Si–Ge bond oxidation in SiHF$_2$-GeH$_3$ (SiGe model cluster) by aqueous HO$_2$⁻ (3 additional explicit water molecules, 1 M etchant, stepwise oxidation) was studied in LC-ωPBE-D3(BJ)/SMD//B3LYP-D4 (remark: this method missed its lab check; no saddle was found, so a constrained structure stands in for it; in ωB97M-V/SMD it lies below a neighboring minimum, so is no barrier from that side), where its free energy of the Si–O bond-forming transition state TS1 relative to the isolated reactants at 25 °C equals 19.4 kJ mol⁻¹.
the hydrolysis of the Ge-Ge bond in Ge(GeH$_3$)$_3$-GeH$_3$ (a cluster model of germanium) in aqueous solution (neat H₂O, direct path not via an adduct, 3 added explicit H₂O) was studied in PBE0-D3(BJ)/SMD//B3LYP-D4 (remark: this method missed its lab check; no saddle was found, so a constrained structure stands in for it), where its G$_{rel}$ of TS1 (Ge-O formation, Ge-Ge scission, H transfer, T = 25 °C, isolated reactants as zero) equals 187.8 kJ mol⁻¹.
the oxidation of the Ga–As bond in the GaAs cluster model Ga(OH)$_2$(H$_2$O)-AsH$_2$ by Br$_2$ in aqueous solution (3 additional explicit water molecules, 1 M etchant, stepwise oxidation) was studied in ωB97M-V/SMD//B3LYP-D4 (remark: this method missed its lab check; no saddle was found, so a constrained structure stands in for it; includes the metal's uptake of water; the metal may hold too few waters), where its Gibbs energy of the first transition state relative to the separated reactants (As-Br forms and Br-Br breaks, 25 °C) equals 12.9 kJ/mol.
Within PBE0-D3(BJ)/SMD//B3LYP-D4, the oxidation of the Ge–Si bond in the SiGe cluster model GeH(SiH$_3$)F-SiH$_3$ by H$_2$O$_2$ in aqueous solution (3 additional explicit water molecules, 1 M etchant, stepwise oxidation) (remark: this method missed its lab check; in ωB97M-V/SMD it lies below a neighboring minimum, so is no barrier from that side) is found to have a ΔG$_{TS1}$ vs. isolated reactants (Si–O bond making plus 2 H transfers, T = 25 °C) of 67.1 kJ mol⁻¹.
Within DLPNO-CCSD(T)/CBS//B3LYP-D4 plus ωB97M-V/SMD solvation, the aqueous cleavage of the Ge-H bond of Ge(OH)3-H by water (3 further explicit waters, in pure water, associative path) (remark: this method missed its lab check; in ωB97M-V/SMD it lies below a neighboring minimum, so is no barrier from that side) is found to have a ΔG$_{TS1}$ vs. isolated reactants (Ge–O bond making plus 2 H transfers, T = 25 °C) of 97.6 kJ mol⁻¹.
the hydrolysis of the Ge-Ge bond in GeH(GeH$_3$)F-GeH$_3$ (a cluster model of germanium) in aqueous solution (extra explicit H2O: 3, medium: pure water, mechanism: associative) was studied in ωB97M-V/SMD//B3LYP-D4 (remark: this method missed its lab check; no saddle was found, so a constrained structure stands in for it; in ωB97M-V/SMD it lies below a neighboring minimum, so is no barrier from that side), where its free energy of the Ge–O bond-forming transition state TS1 relative to the isolated reactants at 25 °C equals 19.2 kJ mol⁻¹.
the aqueous etch step in which H2O breaks the Si-O bond of SiH(OH)$_2$-OSiH$_3$ (a cluster representing HSQ) (extra explicit H2O: 3, medium: pure water, mechanism: associative) was studied in PBE0-D3(BJ)/SMD//B3LYP-D4 (remark: this method missed its lab check; in ωB97M-V/SMD it lies below a neighboring minimum, so is no barrier from that side), where its ΔG$_{TS1}$ vs. isolated reactants (Si–O bond making plus 2 H transfers, T = 25 °C) equals 73.0 kJ mol⁻¹ and its ΔG(TS2, Si–O cleavage + H transfer) vs. separated reactants at 25 °C equals 68.6 kJ mol⁻¹.
Within LC-ωPBE-D3(BJ)/SMD//B3LYP-D4, the aqueous-phase hydrolysis of the Si-O linkage by H$_3$O⁺ in the Si(OH)$_3$-OSiH$_3$ cluster representing SiO$_2$ (1 further explicit water, etchant at 1 mol/L, associative path) (remark: this method missed its lab check; in ωB97M-V/SMD it lies below a neighboring minimum, so is no barrier from that side; with so few waters the separated reactants lie too high, so the etchant seems too reactive) is found to have an activation free energy ΔG‡ from the isolated reactants to TS1 at 25 °C (H transfer with formation of the Si-O bond) of 73.3 kJ mol⁻¹ and a ΔG(TS2, Si–O cleavage + H transfer) vs. separated reactants at 25 °C of 78.2 kJ mol⁻¹.
Within PBE0-D3(BJ)/SMD//B3LYP-D4, aqueous F⁻ attack on cluster-modeled low-k organosilicate (SiF$_3$-CH$_3$) with Si-C bond rupture (no further explicit waters, etchant at 1 mol/L, associative path) (remark: this method missed its lab check; no saddle was found, so a constrained structure stands in for it; in ωB97M-V/SMD it lies below a neighboring minimum, so is no barrier from that side; with so few waters the separated reactants lie too high, so the etchant seems too reactive) is found to have a free energy of the Si–F bond-forming transition state TS1 relative to the isolated reactants at 25 °C of 17.3 kJ mol⁻¹.
the aqueous cleavage of the Si-Si bond of Si(SiH3)F2-SiH3 (a cluster model of silicon) by OH⁻ with N(CH3)4⁺ (3 further explicit waters, etchant at 1 mol/L, its parts already together, associative path) was studied in ωB97M-V/SMD//B3LYP-D4 (remark: this method missed its lab check; in ωB97M-V/SMD it lies below a neighboring minimum, so is no barrier from that side), where its ΔG$_{TS1}$ vs. isolated reactants (Si–O bond making plus 2 H transfers, T = 25 °C) equals 20.6 kJ mol⁻¹.
Within ωB97M-V/C-PCM//B3LYP-D4, the aqueous oxidation of the Ga-P bond of Ga(OH)2(H2O)-PH2 (a cluster model of GaP) by Br2 (3 further explicit waters, etchant at 1 mol/L, multistep oxidation) (remark: this method missed its lab check; no saddle was found, so a constrained structure stands in for it; in ωB97M-V/SMD it lies below a neighboring minimum, so is no barrier from that side; includes the metal's uptake of water; the metal may hold too few waters) is found to have a Gibbs energy of the first transition state relative to the separated reactants (P-Br forms and Br-Br breaks, 25 °C) of -3.9 kJ/mol.
HF attack on a SiH(GeH$_3$)$_2$-GeH$_3$ cluster representing SiGe with Si–Ge bond rupture in aqueous medium (microsolvated by 3 extra waters, 1 mol/L etchant, associative route) was studied in ωB97M-V/SMD//B3LYP-D4 (remark: this method missed its lab check; in ωB97M-V/SMD it lies below a neighboring minimum, so is no barrier from that side), where its ΔG$_{TS1}$ vs. isolated reactants (Si–F bond making plus 2 H transfers, T = 25 °C) equals 81.5 kJ mol⁻¹ and its Gibbs free energy of TS3 (H transfer) relative to the separated reactants at 25 °C equals 90.3 kJ mol⁻¹.
Within PBE0-D3(BJ)/SMD//B3LYP-D4, the acidic hydrolysis of SiH$_2$(SiH$_3$)–Br (a cluster model for Si after halogen-based etching) at its Si–Br bond by H$_3$O⁺ in water (microsolvated by 3 extra waters, 1 mol/L etchant, associative route) (remark: this method missed its lab check; no saddle was found, so a constrained structure stands in for it; probably too high, as the hydronium must stay beside the bond) is found to have a free energy of the Si–O bond-forming transition state TS1 relative to the isolated reactants at 25 °C of 54.8 kJ mol⁻¹.
Ge–O scission by OH⁻(aq) in the GeF$_3$-OSiH$_3$ cluster representing the oxide of SiGe (microsolvated by 3 extra waters, 1 mol/L etchant, associative route) was studied in ωB97M-V/C-PCM//B3LYP-D4 (remark: this method missed its lab check; no saddle was found, so a constrained structure stands in for it; in ωB97M-V/SMD it lies below a neighboring minimum, so is no barrier from that side), where its activation free energy ΔG‡ from the isolated reactants to TS1 at 25 °C (H transfer with formation of the Ge-O bond) equals 35.7 kJ mol⁻¹.
Within r²SCAN-D4/SMD//B3LYP-D4, the wet-etch step in which aqueous HF cleaves the Si-H bond of SiGe (modeled as the cluster Si(GeH$_3$)F$_2$-H) (microsolvated by 3 extra waters, 1 mol/L etchant, associative route) (remark: this method missed its lab check; in ωB97M-V/SMD it lies below a neighboring minimum, so is no barrier from that side) is found to have an activation free energy ΔG‡ from the isolated reactants to TS1 at 25 °C (H transfer with formation of the Si-F bond) of 23.1 kJ mol⁻¹.
the aqueous cleavage of the Si-F bond of SiH(SiH3)2-F (a cluster model of silicon after a halogen's etch) by water (3 further explicit waters, in pure water, associative path) was studied in PBE0-D3(BJ)/SMD//B3LYP-D4 (remark: this method missed its lab check; in ωB97M-V/SMD it lies below a neighboring minimum, so is no barrier from that side), where its ΔG$_{TS1}$ vs. isolated reactants (Si–O bond making plus 2 H transfers, T = 25 °C) equals 59.1 kJ mol⁻¹ and its free energy at 25 °C of the transition state TS2 for Si–F cleavage with 2-fold H transfer relative to the reactants at infinite separation equals 64.2 kJ mol⁻¹.